GeSiO4 in P312 / DFT-r2SCAN / energy relative to the ordered P63 structure: -1.270 meV per atom